First-principles data

Crystal & Symmetry & System & Functional & Remark & Result \\
\hline
ZnSb2 & #33 & temperature: 300 & r2SCAN & - & lattice thermal conductivity along the most conductive direction at 300 K (BTE, r2SCAN) 7.70 W/(m·K); r2SCAN-BTE orientationally averaged lattice thermal conductivity at 300 K in the isotopically pure limit 7.01 W/(m·K); r2SCAN BTE 4ph share of heat-carrying phonon scattering at T = 300 K 9.5 %; Λ_50 at 300 K (phonon BTE, r2SCAN) 202.0 nm; r2SCAN phonon thermal conductivity in the a direction at 300 K from Boltzmann transport theory 6.20 W/(m·K); κ_ph(300 K) parallel to b from the Peierls–Boltzmann equation at the r²SCAN level 6.91 W/(m·K) \\
BeV4Se8 & #216 & temperature: 300 & r2SCAN & without scattering by spins & lattice thermal conductivity along the most conductive direction at 300 K (BTE, r2SCAN) 9.89 W/(m·K); r2SCAN-BTE orientationally averaged lattice thermal conductivity at 300 K in the isotopically pure limit 10.07 W/(m·K); r2SCAN phonon thermal conductivity in the a direction at 300 K from Boltzmann transport theory 9.89 W/(m·K); κ_ph(300 K) parallel to b from the Peierls–Boltzmann equation at the r²SCAN level 9.89 W/(m·K); κ_L,c(300 K) from DFT (r2SCAN) + phonon BTE 9.89 W/(m·K) \\
InGaAl8Bi2Sb8 & #156 & temperature: 300 & r2SCAN & - & lattice thermal conductivity along the most conductive direction at 300 K (BTE, r2SCAN) 20.99 W/(m·K); r2SCAN-BTE orientationally averaged lattice thermal conductivity at 300 K in the isotopically pure limit 16.86 W/(m·K); r2SCAN BTE 4ph share of heat-carrying phonon scattering at T = 300 K 20.8 %; Λ_50 at 300 K (phonon BTE, r2SCAN) 134.3 nm; r2SCAN phonon thermal conductivity in the a direction at 300 K from Boltzmann transport theory 20.99 W/(m·K); κ_ph(300 K) parallel to b from the Peierls–Boltzmann equation at the r²SCAN level 20.99 W/(m·K) \\
Be3Si2O7 & #155 & temperature: 300 & r2SCAN & - & lattice thermal conductivity along the most conductive direction at 300 K (BTE, r2SCAN) 22.40 W/(m·K); r2SCAN-BTE orientationally averaged lattice thermal conductivity at 300 K in the isotopically pure limit 15.27 W/(m·K); r2SCAN BTE 4ph share of heat-carrying phonon scattering at T = 300 K 9.0 %; Λ_50 at 300 K (phonon BTE, r2SCAN) 56.9 nm; r2SCAN phonon thermal conductivity in the a direction at 300 K from Boltzmann transport theory 11.67 W/(m·K); κ_ph(300 K) parallel to b from the Peierls–Boltzmann equation at the r²SCAN level 11.67 W/(m·K) \\